Simulation summary

* amorphous Al2O3 with 7.2 F per nm², ligand transfer F* + Zn(C2H5)2 → C2H5* + ZnF(C2H5), which hands C2H5 to a top Al atom (originally bonded to 2 O and 2 F), 1.11 nm² cell: HSE06-D3(BJ)//r²SCAN+rVV10 (remark: r2SCAN+rVV10 missed its lab check on barriers; a more strongly bound state lies off this path; one patch of a glass that a learned potential made; the surface is metastable, as it has a lower form) overall barrier (largest rise from any state to a later one, desorption included) 1.41 eV
* β-Si$_3$N$_4$(0001) terminated with 6.0 NH$_2$ and 6.0 NH groups per nm², reaction N-SiHCl2* + H → N-SiCl2* + H2 (hydrogen abstraction by a radical; following N-H* + SiHCl3 → N-SiHCl2* + HCl; the grafted Si is bonded to one NH of the surface), 1.50 nm² supercell: HSE06-D3(BJ)//r²SCAN+rVV10 with a ωB97M-V cluster correction (remark: not checked against measurements; no saddle was found) overall barrier (largest rise from any state to a later one, desorption included) 0.05 eV
* SiO$_2$(101) (α-cristobalite, 4.9 single silanols/nm²), reaction O-H* + Ta(OEt)5 → O-Ta(OEt)4* + EtOH (first ligand exchange), 1.63 nm² supercell: RPBE//r²SCAN+rVV10 (remark: r2SCAN+rVV10 missed its lab check on barriers; the path ends above the lowest product, and the step's own rise may be far lower) overall barrier (largest rise from any state to a later one, desorption included) 0.49 eV
* F diffusion into the Si-terminated NiSi$_2$(111) surface, θ_F = 9.8 nm⁻² (5 atoms/cell), least-bound adatom, IS: lowest on-surface minimum, FS: lowest subsurface minimum at depth ≤ 2.58 Å, rest of the adlayer still adsorbed: RPBE on rescaled rev-vdW-DF2 geometries (remark: not checked against measurements; metastable, as a structure with another adatom moved lies lower; a lower minimum on the outer side makes the barrier from there higher; the saddle leads to a state with another adatom moved) overall barrier (without zero-point energy) 2.29 eV
* near-surface F migration away from the bulk at Al-terminated θ-CuAl$_2$(001), 1.4 F atoms/nm², from the most stable subsurface site within 2.15 Å of the surface to the most stable surface site: BEEF-vdW on rescaled rev-vdW-DF2 geometries (remark: not checked against measurements) overall barrier (without zero-point energy) 0.63 eV
* H out-diffusion at the Si-terminated hex-MoSi$_2$(10-11) surface, H coverage 9.8 atoms/nm² (7 per cell), most weakly bound atom moving from its most stable subsurface site (depth ≤ 2.15 Å) to its most stable surface site, the rest staying adsorbed: r²SCAN+rVV10 on rescaled rev-vdW-DF2 geometries (remark: not checked against measurements) overall barrier (without zero-point energy) 0.13 eV
* LaF$_3$(0001) surface, ligand transfer F* + B(OCH3)3 → OCH3* + BF(OCH3)2, which hands OCH3 to a top La atom (originally bonded to 9 F), 1.33 nm² surface cell: ωB97M-V//r²SCAN+rVV10 (remark: r2SCAN+rVV10 missed its lab check on barriers; a higher saddle may lie on the way; a lower path may exist; other bonds change too; the saddle covers only a later part of the step) overall barrier (largest rise from any state to a later one, desorption included) 1.70 eV
* hydroxylated monoclinic HfO$_2$(-111) surface with terminal and bridging OH densities of 2.3 and 2.3 nm⁻², respectively, reaction O-H* + Cu(acac)2 → O-Cu(acac)* + Hacac (first ligand exchange), 1.31 nm² surface cell: ωB97M-V//r²SCAN+rVV10 (remark: r2SCAN+rVV10 missed its lab check on barriers; a higher saddle may lie on the way; a lower path may exist) overall barrier (largest rise from any state to a later one, desorption included) 2.10 eV
* O diffusion into the Si-terminated PtSi(011) surface, axes b < a < c, 1.3 O atoms/nm², from its most stable site up to 2.37 Å deep to that 2.37 to 4.73 Å deep: RPBE on rescaled rev-vdW-DF2 geometries (remark: not checked against measurements; metastable, as a structure with a displaced host atom lies lower) overall barrier (without zero-point energy) 1.33 eV
* Ge(110) terminated with one F per outermost Ge atom, etch step (*Ge)GeF3 + F(g) → *Ge• + GeF4(g) (F• breaking the last Ge-Ge back bond; once the site has reacted with 2 F2), 1.36 nm² surface cell: HSE06-D3(BJ)//r²SCAN+rVV10 (remark: this method missed its lab check on barriers; no saddle was found; other bonds change too; semilocal DFT tends to lower or remove radicals' barriers) overall barrier (largest rise from any state to a later one, desorption included) 0.44 eV
* (2×1)-reconstructed Si$_{0.5}$Ge$_{0.5}$(100) surface with each dimer atom terminated by one hydrogen atom, etch step (*Ge)2(*SiH)Ge• + Cl2(g) → (*Ge)2(*SiH)GeCl + Cl(g) (the dangling bond taking Cl from Cl2), 1.22 nm² surface cell: HSE06-D3(BJ)//r²SCAN+rVV10 (remark: this method missed its lab check on barriers; no saddle was found; one random arrangement of the alloy; other bonds change too; semilocal DFT tends to lower or remove radicals' barriers; the barrier from the intact adsorbed state is unknown) overall barrier (largest rise from any state to a later one, desorption included) 1.60 eV